At the r2SCAN+SOC level, Al8 Ir2 Ti1 [Immm] (remark: doubtful: the average over energy may be far from the value at the Fermi level itself, and can even change the other way) shows an average DOS within approximately ±0.4 eV of the Fermi level of 0.313 states/eV per atom.
At the rev-vdW-DF2 level, Ga substituting for Zn in Nb6WZn [I4/mmm] (1 in 4) (remark: doubtful: it includes the strain energy of another functional's geometry) shows a substitution energy of -0.57 eV.
According to HSE06 hybrid DFT, Cr1 Rb1 Se2 [R3m] has a largest on-site spin moment of 3.211 μB.
At the r2SCAN meta-GGA level, Zr on the vanadium site (Zr_V) in kagome-staircase Ni₃V₂O₈ (1 in 4) shows a net spin magnetisation per cell of 11 μB and a largest on-site spin moment of 1.631 μB.
According to r2SCAN meta-GGA, Hf on the Sb site (Hf_Sb) (6-fold site) in Sb4 Te3 [R-3m] (1 in 16) has a lattice parameter a of 4.307 Å, a mean dopant-site bond length (CN = 6) of 2.916 Å and a ΔV/V (per-atom volumes) of 0.438 %.
According to SOGGA, neutral Ga on the Sc site (Ga_Sc) (17-fold site) in Cu6 Ga5 Sc3 [C2/m] (28-atom cell, from the pure elements) (remark: doubtful: it includes the strain energy of another functional's geometry) has an energy of formation of 2.30 eV.
At the HSE06 hybrid DFT level, the (110) face of Ca2 In1 Pd1 [P4/mmm] (5.0 Å film) shows a theoretical bandgap of 0.00 eV.
At the r2SCAN+D3(BJ) level, an atomically thin sheet of Np1 O5 Se1 [P2₁/m] (1 layer) shows a net magnetic moment μ of 0.14 μ_B/atom.
At the HSE06 hybrid DFT level, In1 Sb2 Se1 [P-1] shows a theoretical minimum direct band gap of 1.231 eV.
At the DFT-LDA level, the (001) face of Ru1 V3 [Cmcm] (10.4 Å film) shows a work function φ of 4.86 eV.
According to AM05, Sn2SiSe4 [Cm] has an electron effective mass of 0.51 m_e.
At the TM level, neutral B on the Mn site (B_Mn) in B4 Mn1 Ta1 [P6/mmm] (48-atom cell) shows an average DOS within approximately ±0.4 eV of the Fermi level of 0.296 states/eV per atom, a spin polarization near the Fermi level of -8.11 % and a largest on-site spin moment of 2.479 μB.
According to r2SCAN meta-GGA, a neutral Co-site vacancy (V_Co) (next to 6 Co and 6 Pd) in Co2 Pd1 [P-62m] (36-atom cell, Pd-rich) has an energy of formation of 1.70 eV.
According to TM, Ge1 Hg1 O3 [R-3c] has a formation energy from the elements of -1.16 eV atom⁻¹.
At the PET-MAD-S 1.6 (machine-learned potential) level, L12 HfIr₃ shows a G_VRH of 180.0 GPa, a Young's modulus (Voigt–Reuss–Hill average) of 435.6 GPa, a C11 of 428.5 GPa, a C12 of 161.8 GPa, a C44 of 220.0 GPa and a polycrystalline Poisson's ratio ν (Hill average) of 0.210.
At the DFT (PBEsol) level, a (100)-oriented film of Mo4 Nb3 W4 (about 14 Å thick (on the ordered crystal's own axes)) shows a work function φ of 4.37 eV.
According to r2SCAN meta-GGA, ordered W₀.₅Mo₀.₅Pd₂ [P4/mmm] has a volume per atom of 15.0 Å3/atom.
At the PET-OMat-S (machine-learned potential) level, the (11-20) face of As1 Au1 C2 Ta4 [P-6m2] (8.1 Å film) shows a surface energy γ of 2.19 J/m².
At the HSE06 hybrid DFT level, Ta5 Te4 [I4/m] shows a theoretical bandgap of 0.00 eV.
According to DFT (PBEsol), SrHF [P4/nmm] has a volume per atom of 16.1 Å3/atom.
According to r2SCAN meta-GGA, a neutral Ba-site vacancy (V_Ba) (13-fold site) in Ba4 Bi1 O1 Te1 [Cmcm] (28-atom cell, from the pure elements) has an energy of formation of 0.54 eV.
At the HSE06 hybrid DFT level, the (010) surface of Cu3O2F2 [P21/c] (9.0 Å film) (remark: doubtful: two programs disagree under PBEsol) shows a net magnetic moment μ of 0.43 μ_B/atom.
At the r2SCAN meta-GGA level, Co6 Fe5 Ga1 [Immm] shows an average DOS within approximately ±0.4 eV of the Fermi level of 0.295 states/eV per atom, a spin polarization near the Fermi level of -4.45 % and a largest on-site spin moment of 3.055 μB.
At the HSE06 hybrid DFT level, a neutral Ga-site vacancy (V_Ga) (site 2 of 5) in Ga5 In1 N5 Sb1 [P3m1] (36-atom cell) shows an average DOS within approximately ±0.4 eV of the Fermi level of 0.054 states/eV per atom.
At the r2SCAN+D3(BJ)-ATM+SOC level, Mo on the Nb site (Mo_Nb) in cubic Nb₃Sn (1 in 24) shows an average DOS within approximately ±0.4 eV of the Fermi level of 1.060 states/eV per atom.
According to r2SCAN meta-GGA, a neutral Ti-on-Cr antisite in Ti3CrN4 [R-3m] (32-atom cell, from the pure elements) has an energy of formation of -2.10 eV.
At the r2SCAN meta-GGA level, P on the As site (P_As) (6-fold site) in As3 Cu1 O8 [C2/m] (1 in 12) shows a theoretical largest eigenvalue gap in the neighborhood of the Fermi level of 0.302 eV and a theoretical energy of the lowest unoccupied state relative to the highest occupied state of 0.302 eV.
According to HSE06 hybrid DFT, Pb on the Sn site (Pb_Sn) (site 3 of 3) in Bi1 Se6 Sn5 [C2/m] (1 in 20) (remark: doubtful: it includes the strain energy of another functional's geometry) has a substitution energy of -0.41 eV.
According to WC, Nb substituting for Ti (site 2 of 2) in TiAl3 [I4/mmm] (25% Nb) has an average DOS within approximately ±0.4 eV of the Fermi level of 0.326 states/eV per atom.
According to PET-OMat-S (machine-learned potential), the (100) surface of Ca8RhAg2 [C2/m] (8.7 Å film) has a surface energy γ of 0.50 J/m².
At the HSE06 hybrid DFT level, a neutral Sn-site vacancy (V_Sn) in Ag3 Mg4 Sn1 [R-3m] (32-atom cell) shows an average DOS within approximately ±0.4 eV of the Fermi level of 0.263 states/eV per atom.
According to r2SCAN+SOC, SrRu2Ge2 [Fddd] has a theoretical bandgap of 0.00 eV.